CdVAsO6 (P-1) by PBEsol0 → calculated bandgap energy 3.54 eV
tin monocarbide (SnC) (P6₃mc) by PET-OMAD-S (machine-learned potential) → wavenumber of the lowest-lying optical phonon at the Brillouin zone centre (negative if imaginary) 68.61 1/cm
arsenic(III) selenide (As₂Se₃), 2D slab, same cell size and shape as As₂S₃ by DFT-PBEsol → calculated bandgap energy 1.11 eV
L12 Ru₃Nb by DFT-PBE → mean atomic volume 14.7 Å3/atom
InGaAl4As6 (C222), +2.4% biaxial strain in the (001) plane by r2SCAN+D4 (remark: doubtful: the result may have an error that comes from the set-up or the analysis) → electron effective mass 0.17 m_0
VNb₃TaN₅ (R3m), at p = 2 GPa by DFT-r2SCAN → density of states within about 0.2 eV of the Fermi energy 0.530 states/eV per atom
NbZrSr₂O₆ (P4/mmm), at p = 8 GPa by DFT-PBE → mean atomic volume 13.4 Å3/atom
CoFeB (Pbcm), uniaxial strain ε = +1.5% along [001] by DFT-PBE → mean atomic volume 8.9 Å3/atom